NiCu2Zn [P4/mmm] by G₀W₀@r2SCAN => lifetime of electrons at 2 eV by G0W0 10.4 fs, inelastic mean free path of electrons at 2 eV by G0W0 13.9 nm, inelastic mean free path of electrons at 5 eV by G0W0 2.7 nm, lifetime of holes at 2 eV by G0W0 6.1 fs, inelastic mean free path of holes at 2 eV by G0W0 1.0 nm
V3O5 [No. 13] by r2SCAN+U => density 4.69 g/cm³, energy above competing phases -12 meV/atom; vs measured: density = 4.76 g/cm³ (Magnéli phase)
Cu2GaBSe4 [I-4] by perturbation theory (r2SCAN) => electronic permittivity, as AMSET was given it 9.0
CuCrO4 [No. 2] by Boltzmann equation in r2SCAN+U => share of the lattice thermal conductivity that is tunnelling between modes at 300 K by the Boltzmann equation in r2SCAN+U 6.26 %, mean width of the phonons, as a share of their frequency, in r2SCAN+U at 300 K 2.3 %
LiSrTl4 [Cmcm], (112) surface by DFT-r2SCAN => surface energy 0.5 J/m2
ZnSc2O4 [No. 227] by r2SCANh (remark: without LO-TO splitting) => highest zone-center phonon frequency 643 cm-1
Nb3Te2 [No. 139] by vdW-DF-cx => exfoliation energy 31.4 meV/Å²
BeCdGe2As4 [I-4] by DFT-r2SCAN => lattice thermal conductivity along a at 300 K by the Boltzmann equation in r2SCAN 15.33 W/(m K), lattice thermal conductivity along b at 300 K by the Boltzmann equation in r2SCAN 15.33 W/(m K), lattice thermal conductivity along c at 300 K by the Boltzmann equation in r2SCAN 12.16 W/(m K), free path beyond which half of the heat is carried at 300 K by the Boltzmann equation in r2SCAN 289.5 nm, mean lattice thermal conductivity with one isotope of each element at 300 K by the Boltzmann equation in r2SCAN 14.83 W/(m K), share of the heat-carrying phonons' scattering that is by four-phonon collisions at 300 K by the Boltzmann equation in r2SCAN 9.4 %